Computed values

## SrZrTaIr$_2$ (I$\bar{4}$m2), 193Ir Mössbauer spectrum
r2SCAN meta-GGA results
quadrupole splitting (Ir): -3.93 mm/s
field gradient Vzz (Ir): -24.7 ×10²¹ V/m²
field gradient's asymmetry (Ir): 0.43

## NiIrGe2 (P21/m), 193Ir Mössbauer spectrum
r2SCAN meta-GGA results
quadrupole splitting (Ir): 2.55 mm/s
field gradient Vzz (Ir): 16.4 ×10²¹ V/m²
field gradient's asymmetry (Ir): 0.26

## Y2RuIrGe2 (Pmc21), 193Ir Mössbauer spectrum
r2SCAN meta-GGA results
quadrupole splitting (Ir): 1.31 mm/s
field gradient Vzz (Ir): 8.34 ×10²¹ V/m²
field gradient's asymmetry (Ir): 0.33

## TaCoIr$_2$ (P4/mmm), 193Ir Mössbauer spectrum
r2SCAN meta-GGA results
quadrupole splitting (Ir): 2.14 mm/s
field gradient Vzz (Ir): 13.8 ×10²¹ V/m²
field gradient's asymmetry (Ir): 0.16

## Pt$_8$Cu$_2$Au (C2/m), 197Au Mössbauer spectrum
r2SCAN meta-GGA results
quadrupole splitting (Au): -0.28 mm/s
field gradient Vzz (Au): -2.59 ×10²¹ V/m²
field gradient's asymmetry (Au): 0.10

## ZnPtIrO$_6$ (P$\bar{3}$1c), 193Ir Mössbauer spectrum
r2SCAN meta-GGA results
quadrupole splitting (Ir): 1.05 mm/s
field gradient Vzz (Ir): 6.78 ×10²¹ V/m²
field gradient's asymmetry (Ir): 0.04

## Y$_2$NiIr$_2$ (C2/c), 193Ir Mössbauer spectrum
r2SCAN meta-GGA results
quadrupole splitting (Ir): -5.35 mm/s
field gradient Vzz (Ir): -32.7 ×10²¹ V/m²
field gradient's asymmetry (Ir): 0.61

## Sr$_8$RhAu$_2$ (C2/m), 197Au Mössbauer spectrum
r2SCAN meta-GGA results
quadrupole splitting (Au): -1.28 mm/s
field gradient Vzz (Au): -12.0 ×10²¹ V/m²
field gradient's asymmetry (Au): 0.24

## Mg$_2$Ir$_2$Si (C2/c), 193Ir Mössbauer spectrum
r2SCAN meta-GGA results
quadrupole splitting (Ir): -5.55 mm/s
field gradient Vzz (Ir): -35.6 ×10²¹ V/m²
field gradient's asymmetry (Ir): 0.27

## AuAsTe (P-1), 197Au Mössbauer spectrum
r²SCAN+rVV10 results
quadrupole splitting (Au): 3.34 mm/s
field gradient Vzz (Au): 29.2 ×10²¹ V/m²
field gradient's asymmetry (Au): 0.69

## NiRh$_4$Ir (Cmc2$_1$), 193Ir Mössbauer spectrum
r2SCAN meta-GGA results
quadrupole splitting (Ir): 0.46 mm/s
field gradient Vzz (Ir): 2.68 ×10²¹ V/m²
field gradient's asymmetry (Ir): 0.89

## Ca$_2$RhIrGe$_4$ (Amm2), 193Ir Mössbauer spectrum
r2SCAN meta-GGA results
quadrupole splitting (Ir): -2.05 mm/s
field gradient Vzz (Ir): -12.6 ×10²¹ V/m²
field gradient's asymmetry (Ir): 0.61

## Au2Ga3Al (P-4m2), 197Au Mössbauer spectrum
r2SCAN meta-GGA results
quadrupole splitting (Au): -0.16 mm/s
field gradient Vzz (Au): -1.48 ×10²¹ V/m²
field gradient's asymmetry (Au): 0.30

## Mg7Ag2Au2 (Imm2), 197Au Mössbauer spectrum
r2SCAN meta-GGA results
quadrupole splitting (Au): 0.63 mm/s
field gradient Vzz (Au): 5.34 ×10²¹ V/m²
field gradient's asymmetry (Au): 0.83

## NbCoIrZn (F$\bar{4}$3m), 193Ir Mössbauer spectrum
r2SCAN meta-GGA results
quadrupole splitting (Ir): -0.16 mm/s
field gradient Vzz (Ir): -1.07 ×10²¹ V/m²
field gradient's asymmetry (Ir): 0.00

## Mg$_3$AgAu (Pm$\bar{3}$m), 197Au Mössbauer spectrum
r2SCAN meta-GGA results
quadrupole splitting (Au): -0.78 mm/s
field gradient Vzz (Au): -7.33 ×10²¹ V/m²
field gradient's asymmetry (Au): 0.00

## CaIrGa$_5$ (P4/mmm), 193Ir Mössbauer spectrum
r2SCAN meta-GGA results
quadrupole splitting (Ir): 0.45 mm/s
field gradient Vzz (Ir): 2.90 ×10²¹ V/m²
field gradient's asymmetry (Ir): 0.00

## IrCuGaAl (Cmme), 193Ir Mössbauer spectrum
r2SCAN meta-GGA results
quadrupole splitting (Ir): -0.38 mm/s
field gradient Vzz (Ir): -2.48 ×10²¹ V/m²
field gradient's asymmetry (Ir): 0.16

## Rh$_2$AuAl (P4/mmm), 197Au Mössbauer spectrum
r2SCAN meta-GGA results
quadrupole splitting (Au): 0.12 mm/s
field gradient Vzz (Au): 1.09 ×10²¹ V/m²
field gradient's asymmetry (Au): 0.00

## Mg$_2$AuGa$_2$ (C2/m), 197Au Mössbauer spectrum
r2SCAN meta-GGA results
quadrupole splitting (Au): -2.36 mm/s
field gradient Vzz (Au): -20.0 ×10²¹ V/m²
field gradient's asymmetry (Au): 0.84

## CaAlIrO$_6$ (P$\bar{3}$1c), 193Ir Mössbauer spectrum
r2SCAN meta-GGA results
quadrupole splitting (Ir): 1.58 mm/s
field gradient Vzz (Ir): 9.95 ×10²¹ V/m²
field gradient's asymmetry (Ir): 0.41

## ScPd$_2$AuZn$_2$ (P$\bar{3}$m1), 197Au Mössbauer spectrum
r2SCAN meta-GGA results
quadrupole splitting (Au): 1.57 mm/s
field gradient Vzz (Au): 14.8 ×10²¹ V/m²
field gradient's asymmetry (Au): 0.00

## AuSn$_3$Sb$_2$ (Immm), 197Au Mössbauer spectrum
r²SCAN+rVV10 results
quadrupole splitting (Au): -1.46 mm/s
field gradient Vzz (Au): -13.4 ×10²¹ V/m²
field gradient's asymmetry (Au): 0.41

## TaIrGa (P$\bar{6}$m2), 193Ir Mössbauer spectrum
r2SCAN meta-GGA results
quadrupole splitting (Ir): 1.77 mm/s
field gradient Vzz (Ir): 11.5 ×10²¹ V/m²
field gradient's asymmetry (Ir): 0.00

## La$_2$Pd$_4$AuP$_3$ (P$\bar{4}$m2), 197Au Mössbauer spectrum
r2SCAN meta-GGA results
quadrupole splitting (Au): 1.35 mm/s
field gradient Vzz (Au): 12.8 ×10²¹ V/m²
field gradient's asymmetry (Au): 0.00

## Sc5Co2Sn (I4/mcm), 119Sn Mössbauer spectrum
r2SCAN meta-GGA results
quadrupole splitting (Sn): -0.47 mm/s
field gradient Vzz (Sn): 5.67 ×10²¹ V/m²
field gradient's asymmetry (Sn): 0.11

## Y$_2$IrPt$_3$Al$_4$ (P$\bar{4}$m2), 193Ir Mössbauer spectrum
r2SCAN meta-GGA results
quadrupole splitting (Ir): 1.22 mm/s
field gradient Vzz (Ir): 7.91 ×10²¹ V/m²
field gradient's asymmetry (Ir): 0.00

## Y$_2$Pd$_5$Au (I4/mmm), 197Au Mössbauer spectrum
r2SCAN meta-GGA results
quadrupole splitting (Au): -1.99 mm/s
field gradient Vzz (Au): -18.8 ×10²¹ V/m²
field gradient's asymmetry (Au): 0.00

## La$_2$Rh$_3$AuGe$_4$ (P$\bar{4}$m2), 197Au Mössbauer spectrum
r2SCAN meta-GGA results
quadrupole splitting (Au): 0.63 mm/s
field gradient Vzz (Au): 5.98 ×10²¹ V/m²
field gradient's asymmetry (Au): 0.00

## NiIrGaAl (P4mm), 193Ir Mössbauer spectrum
r2SCAN meta-GGA results
quadrupole splitting (Ir): 0.33 mm/s
field gradient Vzz (Ir): 2.16 ×10²¹ V/m²
field gradient's asymmetry (Ir): 0.00

## AuSn$_5$Te$_4$ (I4/mmm), 197Au Mössbauer spectrum
r²SCAN+rVV10 results
quadrupole splitting (Au): -1.08 mm/s
field gradient Vzz (Au): -10.2 ×10²¹ V/m²
field gradient's asymmetry (Au): 0.00

## SrAg$_2$Au (Cmcm), 197Au Mössbauer spectrum
r2SCAN meta-GGA results
quadrupole splitting (Au): 1.95 mm/s
field gradient Vzz (Au): 18.3 ×10²¹ V/m²
field gradient's asymmetry (Au): 0.15